r²SCAN+rVV10 run on BeMg₂Cl₆ (P-31m), (0001) surface finished: γ_surf = 0.1 J m-2